Simulation summary

crystal  symmetry  case  theory  remark  substitution energy [eV]
chalcopyrite silver aluminum disulfide  -  Hf on the Ag site, substituted fraction x = 1/8  WC  doubtful: it includes the strain energy of another functional's geometry  1.87
CsCuBi2S4  P21/m  Se substituting for S (next to 4 Bi), 1 in 16  DFT-r2SCAN  doubtful: the cells may differ in a second way, such as a distortion that only some of them made, so their differences needn't come from the stated change  -0.01
B4 Fe3 Mn1  No. 25  Zn on the Fe site (site 3 of 3), substituted fraction x = 1/12  DFT-HSE06  doubtful: it includes the strain energy of another functional's geometry  2.44
Pd1 Pt2 Si4  No. 166  Ir on the Pt site, substituted fraction x = 1/8  optB86b-vdW  doubtful: it includes the strain energy of another functional's geometry  -0.09
As1 Pd2 Pt1 Sr1  No. 12  Mg on the Sr site, substituted fraction x = 1/6  DFT-r2SCAN  -  1.71
zinc-blende BeS  F-43m  Ge substituting for S, 1 in 27  DFT-PBEsol  -  5.57
c-zirconium(IV) nitride  -  Mn on the Zr site, substituted fraction x = 1/12  GAM  -  3.90
Nb3Ni  Pm-3n  Fe substituting for Ni, 1 in 8  DFT-HSE06  -  1.45
Ca2 Pd6 Sb3  No. 157  Bi on the Sb site, substituted fraction x = 1/9  rev-vdW-DF2  doubtful: it includes the strain energy of another functional's geometry  0.71
ordered Ga0.75Al0.25P0.5Sb0.5  No. 35  Sn on the Ga site (site 2 of 2), substituted fraction x = 1/12  DFT-HSE06  doubtful: it includes the strain energy of another functional's geometry  1.55
ScIn2GaN4  R3m  Mg substituting for In (site 2 of 2), 1 in 8  DFT-r2SCAN  -  -1.11
zinc metasilicate  No. 160  In on the Zn site, substituted fraction x = 1/7  LAK  doubtful: it includes the strain energy of another functional's geometry  1.69
NiAs-type SnCu  P63/mmc  Pd substituting for Sn, 1 in 16  DFT-PBEsol  -  0.62
PdSi3P2  P1  As substituting for Si (site 6 of 6), 1 in 18  PET-MAD-S 1.6 (machine-learned potential)  -  0.92
Ba2WO5  Pnma  V substituting for W, 1 in 4  DFT-HSE06  doubtful: it includes the strain energy of another functional's geometry  1.85
Al1 Li1 P2 S6  -  Te on the P site in a sheet, substituted fraction x = 1/8  optB88-vdW  doubtful: it includes the strain energy of another functional's geometry  3.25
Al5 In2 Sb7  No. 119  Cd on the Al site (site 3 of 3), substituted fraction x = 1/10  DFT (LDA)  doubtful: it includes the strain energy of another functional's geometry  0.71
Cd4 Hg2 S3 Se3  No. 25  As on the Se site (site 1 of 3), substituted fraction x = 1/6  DFT-PBEsol  -  1.94
Al2O3  Pbcn  Te substituting for Al, 1 in 16  SCAN+rVV10  doubtful: it includes the strain energy of another functional's geometry  10.77
Hf1 Pt2 S1 Se5  No. 156  P on the Se site (site 5 of 5), substituted fraction x = 1/20  r2SCAN+D3(BJ)  -  1.90
Ca2 In9 La1  No. 123  Sc on the Ca site, substituted fraction x = 1/4  DFT-HSE06  -  -0.06
Sn1 Ti3  No. 221  Bi on the Sn site, substituted fraction x = 1/8  DFT-PBEsol  -  0.77
Sc2NiAl8  P4/mmm  Zr substituting for Sc, 1 in 8  DFT-PBEsol  -  -0.07
Ga4 Sb2 Sn1 Te1  No. 121  As on the Te site, substituted fraction x = 1/4  DFT-r2SCAN  -  0.33
B1 scandium monosulfide  -  C on the S site, substituted fraction x = 1/16  DFT (LDA)  doubtful: it includes the strain energy of another functional's geometry  2.39
Ru1 Ta2  No. 164  Hf on the Ta site (next to 5 Ru and 3 Ta), substituted fraction x = 1/24  DFT-r2SCAN  -  -0.17
Ba2 La1 O6 Ru1  No. 148  Pt on the Ru site, substituted fraction x = 1/4  DFT-r2SCAN  not the ground state  2.34
Sc3IrGa3  C2/m  Hg substituting for Ga (next to 1 Ga and 3 Ir), 1 in 18  PET-OMAD-S (machine-learned potential)  doubtful: it relaxed to a cell whose proportions differ from the given one's by over 8%  0.96
TaWMoN3  P3  Sb substituting for Mo, 1 in 6  DFT-r2SCAN  doubtful  3.65
Hf10 Sb4 Sn1 V1  No. 5  W on the Hf site (6-fold site), substituted fraction x = 1/20  SCAN+rVV10  doubtful: it includes the strain energy of another functional's geometry  1.15
A15 Cr3Ir  -  Ag on the Ir site, substituted fraction x = 1/8  DFT-r2SCAN  -  2.88
Co1 Pd2 Sc3  No. 123  Ni on the Co site, substituted fraction x = 1/4  DFT-PBEsol  -  -0.22